Relaxed structures from a DFT study of these cases:
- atomic P on the stepped Ru(10-15) surface; 1.0 P atoms/nm²
- subsurface interstitial P under the stepped Ru(10-15) surface; 1.0 P atoms/nm²
- inward diffusion of P at the stepped Ru(10-15) surface; 1.0 P atoms/nm²
- outward diffusion of P at the stepped Ru(10-15) surface; 1.0 P atoms/nm²
- the transition state for diffusion of P into the stepped Ru(10-15) surface; 1.0 P atoms/nm²

They can include metastable forms, forms that only their symmetry keeps from distorting, and reference structures, such as a clean host or a free molecule. Many lattices were held, and may come from another functional. Learned potentials proposed many of the starting structures, and made any amorphous part.

A slab (1 P and 78 Ru atoms), relaxed in rev-vdW-DF2 with the first 21 atoms held:
79
Lattice="12.5576 0 0 -0.8766 8.0795 0 0 0 23.3" pbc="T T F"
Ru 1.042 0.113 5.5
Ru 0.75 2.806 5.5
Ru 0.458 5.499 5.5
Ru 6.737 2.093 5.634
Ru 6.444 4.787 5.634
Ru 6.152 7.48 5.634
Ru 11.262 1.222 6.303
Ru 10.97 3.915 6.303
Ru 10.678 6.608 6.303
Ru 4.691 0.509 6.437
Ru 4.399 3.202 6.437
Ru 4.107 5.895 6.437
Ru 8.925 2.331 7.106
Ru 8.632 5.024 7.106
Ru 8.34 7.717 7.106
Ru 2.354 1.618 7.24
Ru 2.061 4.311 7.24
Ru 1.769 7.004 7.24
Ru 6.879 0.746 7.909
Ru 6.587 3.439 7.909
Ru 6.295 6.133 7.909
Ru 0.293 0.03 7.953
Ru 0.002 2.724 7.952
Ru -0.291 5.417 7.953
Ru 4.534 1.853 8.658
Ru 4.243 4.55 8.664
Ru 3.951 7.238 8.664
Ru 10.533 1.144 8.791
Ru 10.241 3.837 8.792
Ru 9.942 6.53 8.781
Ru 2.496 0.269 9.496
Ru 2.205 2.965 9.495
Ru 1.914 5.657 9.499
Ru 8.194 2.252 9.61
Ru 7.9 4.947 9.615
Ru 7.609 7.637 9.615
Ru 0.149 1.379 10.264
Ru -0.143 4.071 10.264
Ru -0.44 6.764 10.264
Ru 6.132 0.664 10.421
Ru 5.84 3.358 10.42
Ru 5.563 6.052 10.434
Ru 10.37 2.489 11.076
Ru 10.092 5.182 11.076
Ru 9.798 7.879 11.076
Ru 3.793 1.772 11.23
Ru 3.51 4.466 11.233
Ru 3.218 7.16 11.235
Ru 8.319 0.915 11.885
Ru 8.028 3.583 11.886
Ru 7.744 6.29 11.895
Ru 1.757 0.187 12.03
Ru 1.468 2.884 12.025
Ru 1.172 5.576 12.031
Ru 6.003 2.013 12.701
Ru 5.731 4.717 12.711
Ru 5.438 7.394 12.711
Ru 11.987 1.3 12.84
Ru 11.694 3.998 12.84
Ru 11.408 6.69 12.834
Ru 3.931 0.419 13.539
Ru 3.641 3.121 13.537
Ru 3.352 5.812 13.539
Ru 9.621 2.406 13.626
Ru 9.37 5.045 13.581
Ru 9.066 7.854 13.582
Ru 1.586 1.54 14.24
Ru 1.291 4.217 14.241
Ru 0.973 6.916 14.256
Ru 7.55 0.846 14.363
Ru 7.26 3.482 14.364
Ru 7.007 6.211 14.462
Ru 11.903 2.656 14.984
Ru 11.569 5.343 15.008
Ru 11.279 8.037 15.008
Ru 5.316 1.936 15.121
Ru 5.042 4.633 15.126
Ru 4.749 7.324 15.126
P 9.361 6.465 15.463

A slab (1 P and 78 Ru atoms), relaxed in rev-vdW-DF2 with the first 21 atoms held:
79
Lattice="12.5576 0 0 -0.8766 8.0795 0 0 0 23.3" pbc="T T F"
Ru 1.042 0.113 5.5
Ru 0.75 2.806 5.5
Ru 0.458 5.499 5.5
Ru 6.737 2.093 5.634
Ru 6.444 4.787 5.634
Ru 6.152 7.48 5.634
Ru 11.262 1.222 6.303
Ru 10.97 3.915 6.303
Ru 10.678 6.608 6.303
Ru 4.691 0.509 6.437
Ru 4.399 3.202 6.437
Ru 4.107 5.895 6.437
Ru 8.925 2.331 7.106
Ru 8.632 5.024 7.106
Ru 8.34 7.717 7.106
Ru 2.354 1.618 7.24
Ru 2.061 4.311 7.24
Ru 1.769 7.004 7.24
Ru 6.879 0.746 7.909
Ru 6.587 3.439 7.909
Ru 6.295 6.133 7.909
Ru 0.29 0.028 7.947
Ru -0.292 5.419 7.948
Ru 0.001 2.723 7.959
Ru 4.535 1.855 8.662
Ru 4.244 4.545 8.662
Ru 3.949 7.238 8.66
Ru 10.53 1.142 8.793
Ru 10.231 3.835 8.788
Ru 9.945 6.529 8.79
Ru 2.493 0.27 9.494
Ru 2.199 2.963 9.5
Ru 1.908 5.656 9.497
Ru 8.191 2.254 9.613
Ru 7.903 4.944 9.622
Ru 7.611 7.634 9.615
Ru -0.144 4.072 10.245
Ru 0.151 1.38 10.255
Ru -0.433 6.765 10.261
Ru 6.13 0.66 10.421
Ru 5.848 3.356 10.43
Ru 5.551 6.05 10.422
Ru 10.376 2.485 11.075
Ru 10.082 5.188 11.088
Ru 9.787 7.88 11.074
Ru 3.799 1.778 11.231
Ru 3.506 4.466 11.234
Ru 3.213 7.159 11.228
Ru 8.321 0.884 11.879
Ru 8.043 3.591 11.898
Ru 7.754 6.29 11.904
Ru 1.757 0.194 12.028
Ru 1.467 2.886 12.035
Ru 1.169 5.571 12.041
Ru 6.016 2.013 12.706
Ru 5.73 4.702 12.699
Ru 5.42 7.394 12.696
Ru 11.964 1.314 12.844
Ru 11.688 3.995 12.785
Ru 11.392 6.705 12.819
Ru 3.931 0.426 13.522
Ru 3.633 3.122 13.543
Ru 3.334 5.805 13.538
Ru 9.641 2.367 13.575
Ru 9.329 5.116 13.643
Ru 9.05 7.788 13.603
Ru 1.65 1.502 14.249
Ru 1.016 6.936 14.236
Ru 1.285 4.245 14.258
Ru 7.547 0.801 14.371
Ru 7.293 3.516 14.414
Ru 6.973 6.215 14.369
P 12.083 2.605 14.912
Ru 11.537 5.407 15.005
Ru 11.339 7.982 15.008
Ru 5.331 1.942 15.123
Ru 5.042 4.631 15.113
Ru 4.737 7.322 15.115
Ru 10.071 3.565 15.643

A slab (1 P and 78 Ru atoms), relaxed in rev-vdW-DF2 with the first 21 atoms held:
79
Lattice="12.5576 0 0 -0.8766 8.0795 0 0 0 23.3" pbc="T T F"
Ru 1.042 0.113 5.5
Ru 0.75 2.806 5.5
Ru 0.458 5.499 5.5
Ru 6.737 2.093 5.634
Ru 6.444 4.787 5.634
Ru 6.152 7.48 5.634
Ru 11.262 1.222 6.303
Ru 10.97 3.915 6.303
Ru 10.678 6.608 6.303
Ru 4.691 0.509 6.437
Ru 4.399 3.202 6.437
Ru 4.107 5.895 6.437
Ru 8.925 2.331 7.106
Ru 8.632 5.024 7.106
Ru 8.34 7.717 7.106
Ru 2.354 1.618 7.24
Ru 2.061 4.311 7.24
Ru 1.769 7.004 7.24
Ru 6.879 0.746 7.909
Ru 6.587 3.439 7.909
Ru 6.295 6.133 7.909
Ru 0.285 0.072 7.902
Ru -0.29 5.376 7.903
Ru 0.008 2.725 7.959
Ru 4.549 1.859 8.691
Ru 4.261 4.549 8.691
Ru 9.783 6.512 8.709
Ru 3.97 7.243 8.679
Ru 10.546 1.148 8.814
Ru 10.255 3.834 8.815
Ru 2.537 0.324 9.482
Ru 2.241 2.968 9.534
Ru 1.964 5.612 9.484
Ru 8.227 2.255 9.627
Ru 7.916 4.936 9.631
Ru 7.617 7.649 9.634
Ru -0.724 6.733 10.001
Ru 0.174 1.38 10.289
Ru -0.119 4.075 10.291
Ru 6.162 0.672 10.474
Ru 5.907 3.362 10.45
Ru 5.584 6.056 10.475
Ru 10.417 2.491 11.119
Ru 10.119 5.175 11.136
P 1.027 6.925 11.129
Ru 9.822 7.889 11.136
Ru 3.898 1.815 11.295
Ru 3.615 4.448 11.293
Ru 3.336 7.174 11.354
Ru 8.378 0.909 11.917
Ru 8.095 3.601 11.911
Ru 7.801 6.294 11.919
Ru 1.437 2.88 12.059
Ru 1.985 0.528 12.397
Ru 1.468 5.297 12.395
Ru 6.089 2.035 12.765
Ru 5.796 4.703 12.763
Ru 11.55 6.704 12.792
Ru 5.498 7.41 12.801
Ru 12.057 1.322 12.904
Ru 11.767 3.99 12.904
Ru 4.101 0.447 13.724
Ru 9.685 2.412 13.658
Ru 3.714 3.129 13.652
Ru 9.416 5.118 13.66
Ru 3.519 5.825 13.722
Ru 9.12 7.791 13.655
Ru 7.681 0.843 14.411
Ru 7.396 3.53 14.402
Ru 7.101 6.208 14.411
Ru 1.084 6.93 14.414
Ru 1.522 1.588 14.576
Ru 1.246 4.157 14.572
Ru 11.603 5.394 15.008
Ru 11.317 7.993 15.007
Ru 11.794 2.644 15.086
Ru 5.47 1.973 15.215
Ru 5.186 4.627 15.214
Ru 4.927 7.341 15.264

A slab (1 P and 78 Ru atoms), relaxed in rev-vdW-DF2 with the first 21 atoms held:
79
Lattice="12.5576 0 0 -0.8766 8.0795 0 0 0 23.3" pbc="T T F"
Ru 1.042 0.113 5.5
Ru 0.75 2.806 5.5
Ru 0.458 5.499 5.5
Ru 6.737 2.093 5.634
Ru 6.444 4.787 5.634
Ru 6.152 7.48 5.634
Ru 11.262 1.222 6.303
Ru 10.97 3.915 6.303
Ru 10.678 6.608 6.303
Ru 4.691 0.509 6.437
Ru 4.399 3.202 6.437
Ru 4.107 5.895 6.437
Ru 8.925 2.331 7.106
Ru 8.632 5.024 7.106
Ru 8.34 7.717 7.106
Ru 2.354 1.618 7.24
Ru 2.061 4.311 7.24
Ru 1.769 7.004 7.24
Ru 6.879 0.746 7.909
Ru 6.587 3.439 7.909
Ru 6.295 6.133 7.909
Ru 0.284 0.031 7.964
Ru -0.018 2.712 7.955
Ru -0.313 5.425 7.954
Ru 4.546 1.846 8.683
Ru 4.276 4.552 8.66
Ru 3.958 7.25 8.684
Ru 10.517 1.136 8.814
Ru 10.168 3.827 8.765
Ru 9.93 6.533 8.812
Ru 2.266 2.828 9.426
Ru 1.94 5.801 9.426
Ru 2.511 0.272 9.539
Ru 8.195 2.243 9.633
Ru 7.896 4.947 9.638
Ru 7.613 7.644 9.632
Ru 0.113 1.346 10.295
Ru -0.377 4.047 10.265
Ru -0.479 6.788 10.294
Ru 6.145 0.665 10.458
Ru 5.878 3.35 10.453
Ru 5.582 6.068 10.455
P 1.68 4.268 10.934
Ru 10.352 2.476 11.147
Ru 10.054 5.185 11.147
Ru 9.759 7.872 11.135
Ru 3.809 1.739 11.309
Ru 3.774 4.496 11.304
Ru 3.215 7.196 11.308
Ru 8.308 0.897 11.938
Ru 8.036 3.592 11.944
Ru 7.735 6.299 11.947
Ru 1.705 0.184 12.082
Ru 1.393 2.652 12.282
Ru 1.048 5.786 12.281
Ru 5.997 2.009 12.755
Ru 5.765 4.711 12.799
Ru 5.411 7.402 12.758
Ru 11.934 1.268 12.919
Ru 11.643 3.989 12.918
Ru 11.34 6.708 12.919
Ru 3.901 0.423 13.628
Ru 3.628 3.11 13.642
Ru 3.332 5.816 13.643
Ru 9.595 2.397 13.701
Ru 9.304 5.1 13.698
Ru 8.991 7.792 13.721
Ru 7.541 0.819 14.426
Ru 7.281 3.493 14.431
Ru 1.221 4.22 14.391
Ru 6.973 6.223 14.437
Ru 1.516 1.501 14.467
Ru 0.928 6.937 14.465
Ru 11.815 2.644 15.07
Ru 11.525 5.342 15.071
Ru 11.161 8.024 15.103
Ru 5.324 1.933 15.185
Ru 5.04 4.63 15.197
Ru 4.732 7.327 15.187

A slab (1 P and 78 Ru atoms), relaxed in rev-vdW-DF2 with the first 21 atoms held:
79
Lattice="12.5576 0 0 -0.8766 8.0795 0 0 0 23.3" pbc="T T F"
Ru 1.042 0.113 5.5
Ru 0.75 2.806 5.5
Ru 0.458 5.499 5.5
Ru 6.737 2.093 5.634
Ru 6.444 4.787 5.634
Ru 6.152 7.48 5.634
Ru 11.262 1.222 6.303
Ru 10.97 3.915 6.303
Ru 10.678 6.608 6.303
Ru 4.691 0.509 6.437
Ru 4.399 3.202 6.437
Ru 4.107 5.895 6.437
Ru 8.925 2.331 7.106
Ru 8.632 5.024 7.106
Ru 8.34 7.717 7.106
Ru 2.354 1.618 7.24
Ru 2.061 4.311 7.24
Ru 1.769 7.004 7.24
Ru 6.879 0.746 7.909
Ru 6.587 3.439 7.909
Ru 6.295 6.133 7.909
Ru 0.318 0.026 7.966
Ru 0.024 2.736 7.967
Ru -0.28 5.418 7.961
Ru 10.681 1.16 8.693
Ru 4.534 1.854 8.671
Ru 4.245 4.547 8.68
Ru 3.951 7.242 8.673
Ru 10.25 3.866 8.809
Ru 9.965 6.503 8.809
Ru 2.511 0.265 9.522
Ru 2.214 2.97 9.519
Ru 1.94 5.661 9.512
Ru 8.046 2.383 9.621
Ru 7.492 7.48 9.621
Ru 7.902 4.945 9.662
Ru 0.217 1.385 10.3
Ru -0.106 4.092 10.284
Ru -0.396 6.753 10.286
Ru 6.093 0.66 10.486
P 9.476 1.028 10.491
Ru 5.83 3.365 10.477
Ru 5.541 6.042 10.478
Ru 10.083 5.184 11.145
Ru 10.532 2.71 11.241
Ru 9.993 7.694 11.244
Ru 3.789 1.778 11.266
Ru 3.487 4.461 11.279
Ru 3.214 7.154 11.268
Ru 8.035 3.631 11.999
Ru 7.75 6.259 11.998
Ru 1.768 0.184 12.08
Ru 1.468 2.889 12.076
Ru 1.182 5.578 12.078
Ru 8.176 0.888 12.188
Ru 5.973 2.02 12.783
Ru 5.7 4.706 12.766
Ru 5.392 7.387 12.784
Ru 12.017 1.305 12.92
Ru 11.743 4.039 12.977
Ru 11.463 6.657 12.978
Ru 3.924 0.428 13.585
Ru 3.619 3.117 13.582
Ru 3.332 5.81 13.59
Ru 9.35 5.103 13.74
Ru 9.622 2.437 13.797
Ru 9.043 7.765 13.802
Ru 1.584 1.534 14.303
Ru 1.309 4.225 14.329
Ru 1.023 6.924 14.328
Ru 7.256 3.511 14.454
Ru 6.965 6.204 14.454
Ru 7.513 0.813 14.571
Ru 11.901 2.643 15.074
Ru 11.598 5.349 15.114
Ru 11.314 8.054 15.074
Ru 5.267 1.957 15.208
Ru 4.997 4.624 15.182
Ru 4.69 7.294 15.21

A slab (1 P and 78 Ru atoms), relaxed in rev-vdW-DF2 with the first 21 atoms held:
79
Lattice="12.5576 0 0 -0.8766 8.0795 0 0 0 23.3" pbc="T T F"
Ru 1.042 0.113 5.5
Ru 0.75 2.806 5.5
Ru 0.458 5.499 5.5
Ru 6.737 2.093 5.634
Ru 6.444 4.787 5.634
Ru 6.152 7.48 5.634
Ru 11.262 1.222 6.303
Ru 10.97 3.915 6.303
Ru 10.678 6.608 6.303
Ru 4.691 0.509 6.437
Ru 4.399 3.202 6.437
Ru 4.107 5.895 6.437
Ru 8.925 2.331 7.106
Ru 8.632 5.024 7.106
Ru 8.34 7.717 7.106
Ru 2.354 1.618 7.24
Ru 2.061 4.311 7.24
Ru 1.769 7.004 7.24
Ru 6.879 0.746 7.909
Ru 6.587 3.439 7.909
Ru 6.295 6.133 7.909
Ru 0.296 0.031 7.939
Ru -0.296 5.411 7.948
Ru -0.004 2.728 7.951
Ru 4.536 1.857 8.66
Ru 4.234 4.545 8.662
Ru 3.952 7.242 8.661
Ru 10.507 1.137 8.795
Ru 10.237 3.834 8.792
Ru 9.926 6.532 8.795
Ru 2.495 0.27 9.496
Ru 2.184 2.95 9.5
Ru 1.892 5.667 9.495
Ru 8.188 2.25 9.614
Ru 7.892 4.943 9.612
Ru 7.64 7.643 9.618
Ru 0.159 1.369 10.24
Ru -0.419 6.77 10.239
Ru -0.147 4.07 10.258
Ru 6.137 0.664 10.434
Ru 5.834 3.362 10.419
Ru 5.542 6.051 10.417
Ru 10.349 2.529 11.097
Ru 10.058 5.147 11.078
P 9.809 7.867 11.068
Ru 3.797 1.771 11.236
Ru 3.498 4.466 11.222
Ru 3.213 7.163 11.231
Ru 8.34 0.924 11.902
Ru 8.035 3.597 11.9
Ru 7.744 6.274 11.9
Ru 1.756 0.193 12.022
Ru 1.456 2.885 12.024
Ru 1.171 5.574 12.017
Ru 6.024 2.007 12.689
Ru 5.716 4.719 12.697
Ru 5.425 7.4 12.693
Ru 11.965 1.281 12.82
Ru 11.69 4.008 12.814
Ru 11.361 6.69 12.808
Ru 3.919 0.425 13.539
Ru 3.636 3.12 13.531
Ru 3.346 5.815 13.527
Ru 9.341 5.101 13.63
Ru 9.067 7.749 13.643
Ru 9.632 2.495 13.668
Ru 1.553 1.534 14.227
Ru 1.287 4.24 14.235
Ru 0.992 6.901 14.225
Ru 7.554 0.823 14.437
Ru 7.253 3.523 14.376
Ru 6.969 6.196 14.369
Ru 11.83 2.621 14.988
Ru 11.631 5.36 14.972
Ru 11.234 8.051 14.982
Ru 5.321 1.942 15.112
Ru 5.02 4.631 15.117
Ru 4.738 7.332 15.117
Ru 9.875 1.054 15.669

A slab (1 P and 78 Ru atoms), relaxed in rev-vdW-DF2 with the first 21 atoms held:
79
Lattice="12.5576 0 0 -0.8766 8.0795 0 0 0 23.3" pbc="T T F"
Ru 1.042 0.113 5.5
Ru 0.75 2.806 5.5
Ru 0.458 5.499 5.5
Ru 6.737 2.093 5.634
Ru 6.444 4.787 5.634
Ru 6.152 7.48 5.634
Ru 11.262 1.222 6.303
Ru 10.97 3.915 6.303
Ru 10.678 6.608 6.303
Ru 4.691 0.509 6.437
Ru 4.399 3.202 6.437
Ru 4.107 5.895 6.437
Ru 8.925 2.331 7.106
Ru 8.632 5.024 7.106
Ru 8.34 7.717 7.106
Ru 2.354 1.618 7.24
Ru 2.061 4.311 7.24
Ru 1.769 7.004 7.24
Ru 6.879 0.746 7.909
Ru 6.587 3.439 7.909
Ru 6.295 6.133 7.909
Ru 0.287 0.03 7.948
Ru -0.005 2.726 7.946
Ru -0.295 5.415 7.953
Ru 4.542 1.848 8.654
Ru 4.242 4.548 8.656
Ru 3.949 7.241 8.659
Ru 10.532 1.147 8.807
Ru 10.24 3.839 8.799
Ru 9.947 6.536 8.803
Ru 2.479 0.265 9.474
Ru 2.201 2.967 9.482
Ru 1.897 5.655 9.49
Ru 8.19 2.25 9.613
Ru 7.899 4.948 9.616
Ru 7.613 7.639 9.614
Ru 0.146 1.384 10.256
Ru -0.141 4.078 10.276
Ru -0.439 6.768 10.251
Ru 6.156 0.658 10.433
Ru 5.852 3.358 10.417
Ru 5.557 6.051 10.425
Ru 10.361 2.492 11.086
Ru 10.065 5.202 11.088
Ru 9.799 7.886 11.104
Ru 3.811 1.747 11.198
Ru 3.503 4.481 11.213
Ru 3.195 7.151 11.223
Ru 8.356 0.9 11.909
Ru 8.042 3.599 11.903
Ru 7.755 6.299 11.895
Ru 1.76 0.198 12.022
Ru 1.459 2.882 11.978
Ru 1.161 5.57 12.057
Ru 6.009 2.011 12.697
Ru 5.723 4.701 12.691
Ru 5.384 7.377 12.716
Ru 11.985 1.364 12.846
Ru 11.652 4.004 12.806
Ru 11.404 6.738 12.821
Ru 3.725 3.103 13.394
Ru 3.947 0.404 13.513
Ru 9.642 2.413 13.638
Ru 3.343 5.771 13.575
Ru 9.045 7.805 13.648
Ru 9.29 5.104 13.663
Ru 1.6 1.558 14.28
P 0.818 4.692 14.345
Ru 1.004 7.064 14.275
Ru 7.549 0.801 14.36
Ru 7.273 3.51 14.369
Ru 6.986 6.209 14.367
Ru 12.186 0.062 14.986
Ru 12.027 2.751 15.021
Ru 11.289 5.468 15.035
Ru 5.311 1.918 15.123
Ru 5.013 4.589 15.122
Ru 4.744 7.312 15.145
Ru 2.446 3.656 15.396

A slab (1 P and 78 Ru atoms), relaxed in rev-vdW-DF2 with the first 21 atoms held:
79
Lattice="12.5576 0 0 -0.8766 8.0795 0 0 0 23.3" pbc="T T F"
Ru 1.042 0.113 5.5
Ru 0.75 2.806 5.5
Ru 0.458 5.499 5.5
Ru 6.737 2.093 5.634
Ru 6.444 4.787 5.634
Ru 6.152 7.48 5.634
Ru 11.262 1.222 6.303
Ru 10.97 3.915 6.303
Ru 10.678 6.608 6.303
Ru 4.691 0.509 6.437
Ru 4.399 3.202 6.437
Ru 4.107 5.895 6.437
Ru 8.925 2.331 7.106
Ru 8.632 5.024 7.106
Ru 8.34 7.717 7.106
Ru 2.354 1.618 7.24
Ru 2.061 4.311 7.24
Ru 1.769 7.004 7.24
Ru 6.879 0.746 7.909
Ru 6.587 3.439 7.909
Ru 6.295 6.133 7.909
Ru 0.288 0.025 7.948
Ru -0.001 2.723 7.953
Ru -0.293 5.415 7.953
Ru 4.533 1.853 8.659
Ru 4.239 4.548 8.658
Ru 3.951 7.242 8.666
Ru 10.519 1.146 8.785
Ru 10.241 3.837 8.804
Ru 9.936 6.525 8.79
Ru 2.49 0.268 9.492
Ru 2.199 2.962 9.491
Ru 1.909 5.656 9.494
Ru 8.192 2.248 9.611
Ru 7.9 4.942 9.605
Ru 7.613 7.641 9.629
Ru 0.146 1.371 10.249
Ru -0.142 4.069 10.26
Ru -0.437 6.756 10.264
Ru 6.133 0.664 10.424
Ru 5.842 3.359 10.414
Ru 5.543 6.052 10.417
Ru 10.367 2.489 11.096
Ru 10.07 5.177 11.089
Ru 9.802 7.884 11.103
Ru 3.795 1.775 11.224
Ru 3.504 4.465 11.222
Ru 3.215 7.16 11.226
Ru 8.314 0.913 11.884
Ru 8.044 3.597 11.894
Ru 7.733 6.27 11.884
Ru 1.758 0.184 12.026
Ru 1.458 2.862 12.024
Ru 1.185 5.565 12.02
Ru 6 2.028 12.687
Ru 5.711 4.717 12.697
Ru 5.423 7.407 12.709
Ru 12.026 1.334 12.812
Ru 11.691 3.989 12.834
Ru 11.426 6.668 12.851
P 9.182 7.406 13.38
Ru 3.933 0.434 13.522
Ru 3.633 3.125 13.527
Ru 3.35 5.817 13.524
Ru 9.66 2.455 13.641
Ru 9.352 5.02 13.695
Ru 1.295 4.218 14.238
Ru 1.043 6.89 14.239
Ru 1.596 1.527 14.26
Ru 7.465 0.827 14.445
Ru 7.257 3.544 14.355
Ru 6.949 6.206 14.429
Ru 11.876 2.638 14.992
Ru 11.663 5.328 15.002
Ru 11.373 8.044 14.99
Ru 5.302 1.952 15.118
Ru 5.037 4.643 15.11
Ru 4.71 7.331 15.134
Ru 9.82 0.547 15.198

A slab (1 P and 78 Ru atoms), relaxed in rev-vdW-DF2 with the first 21 atoms held:
79
Lattice="12.5576 0 0 -0.8766 8.0795 0 0 0 23.3" pbc="T T F"
Ru 1.042 0.113 5.5
Ru 0.75 2.806 5.5
Ru 0.458 5.499 5.5
Ru 6.737 2.093 5.634
Ru 6.444 4.787 5.634
Ru 6.152 7.48 5.634
Ru 11.262 1.222 6.303
Ru 10.97 3.915 6.303
Ru 10.678 6.608 6.303
Ru 4.691 0.509 6.437
Ru 4.399 3.202 6.437
Ru 4.107 5.895 6.437
Ru 8.925 2.331 7.106
Ru 8.632 5.024 7.106
Ru 8.34 7.717 7.106
Ru 2.354 1.618 7.24
Ru 2.061 4.311 7.24
Ru 1.769 7.004 7.24
Ru 6.879 0.746 7.909
Ru 6.587 3.439 7.909
Ru 6.295 6.133 7.909
Ru 0.292 0.03 7.937
Ru 0 2.728 7.942
Ru -0.293 5.417 7.955
Ru 4.536 1.854 8.653
Ru 4.245 4.55 8.651
Ru 3.951 7.239 8.659
Ru 10.522 1.149 8.796
Ru 10.248 3.833 8.795
Ru 9.95 6.532 8.789
Ru 2.494 0.258 9.481
Ru 2.194 2.964 9.476
Ru 1.872 5.647 9.499
Ru 8.193 2.25 9.62
Ru 7.894 4.945 9.616
Ru 7.602 7.635 9.615
Ru 0.142 1.382 10.238
Ru -0.121 4.086 10.244
Ru -0.425 6.75 10.221
Ru 6.129 0.648 10.439
Ru 5.83 3.372 10.428
Ru 5.553 6.05 10.419
Ru 10.378 2.493 11.091
Ru 10.073 5.17 11.052
Ru 9.768 7.898 11.062
Ru 3.808 1.773 11.215
Ru 3.501 4.459 11.209
Ru 3.215 7.152 11.223
Ru 8.339 0.904 11.895
Ru 8.058 3.603 11.896
Ru 7.762 6.285 11.904
Ru 1.757 0.203 11.983
Ru 1.499 2.841 12.014
Ru 6.018 2.004 12.701
Ru 5.695 4.71 12.723
Ru 11.351 6.673 12.717
Ru 5.437 7.398 12.704
Ru 12.013 1.304 12.818
Ru 11.726 4.029 12.801
P 1.018 6.271 13.366
Ru 3.978 0.436 13.487
Ru 3.684 3.13 13.5
Ru 3.341 5.813 13.542
Ru 9.691 2.497 13.644
Ru 9.389 5.106 13.615
Ru 9.11 7.72 13.641
Ru 1.559 1.516 14.27
Ru 1.383 4.091 14.266
Ru 7.584 0.81 14.446
Ru 7.275 3.513 14.365
Ru 6.981 6.195 14.375
Ru 11.871 5.507 14.929
Ru 11.856 2.7 14.976
Ru 11.305 8.05 15.02
Ru 5.354 1.939 15.124
Ru 4.718 7.324 15.115
Ru 5.057 4.613 15.15
Ru 1.559 7.395 15.201
Ru 9.975 1.048 15.646

A slab (1 P and 78 Ru atoms), relaxed in rev-vdW-DF2 with the first 21 atoms held:
79
Lattice="12.5576 0 0 -0.8766 8.0795 0 0 0 23.3" pbc="T T F"
Ru 1.042 0.113 5.5
Ru 0.75 2.806 5.5
Ru 0.458 5.499 5.5
Ru 6.737 2.093 5.634
Ru 6.444 4.787 5.634
Ru 6.152 7.48 5.634
Ru 11.262 1.222 6.303
Ru 10.97 3.915 6.303
Ru 10.678 6.608 6.303
Ru 4.691 0.509 6.437
Ru 4.399 3.202 6.437
Ru 4.107 5.895 6.437
Ru 8.925 2.331 7.106
Ru 8.632 5.024 7.106
Ru 8.34 7.717 7.106
Ru 2.354 1.618 7.24
Ru 2.061 4.311 7.24
Ru 1.769 7.004 7.24
Ru 6.879 0.746 7.909
Ru 6.587 3.439 7.909
Ru 6.295 6.133 7.909
Ru 0.286 0.029 7.939
Ru -0.009 2.72 7.946
Ru -0.302 5.421 7.95
Ru 4.538 1.86 8.656
Ru 4.236 4.545 8.66
Ru 3.949 7.244 8.657
Ru 10.527 1.138 8.813
Ru 10.237 3.833 8.801
Ru 9.95 6.532 8.81
Ru 2.492 0.268 9.495
Ru 2.18 2.963 9.468
Ru 1.894 5.653 9.451
Ru 8.191 2.251 9.621
Ru 7.894 4.944 9.617
Ru 7.606 7.64 9.622
Ru -0.145 4.058 10.244
Ru 0.156 1.369 10.253
Ru -0.431 6.762 10.269
Ru 6.136 0.669 10.435
Ru 5.841 3.365 10.427
Ru 5.544 6.056 10.416
Ru 10.382 2.483 11.101
Ru 10.06 5.167 11.073
Ru 9.789 7.867 11.09
Ru 3.794 1.798 11.21
Ru 3.478 4.474 11.235
Ru 3.209 7.145 11.208
Ru 8.332 0.895 11.904
Ru 8.04 3.605 11.899
Ru 7.744 6.283 11.898
Ru 1.745 0.188 12.02
Ru 1.446 2.899 12.016
Ru 1.15 5.547 11.985
Ru 5.972 2.032 12.713
Ru 5.679 4.723 12.709
Ru 5.409 7.393 12.717
Ru 12.013 1.27 12.822
Ru 11.71 3.968 12.768
Ru 11.393 6.643 12.828
Ru 3.995 0.446 13.421
Ru 3.627 3.108 13.518
Ru 9.316 5.079 13.643
Ru 3.324 5.853 13.553
Ru 9.632 2.45 13.654
Ru 9.09 7.735 13.656
Ru 1.586 1.531 14.25
P 0.756 6.005 14.224
Ru 7.583 0.827 14.42
Ru 7.242 3.534 14.372
Ru 6.972 6.195 14.377
Ru 11.833 2.643 14.986
Ru 11.348 8.03 15.024
Ru 5.324 1.937 15.14
Ru 5.01 4.619 15.122
Ru 11.437 5.067 15.072
Ru 4.704 7.342 15.136
Ru 1.797 7.629 15.28
Ru 10.021 1.05 15.677
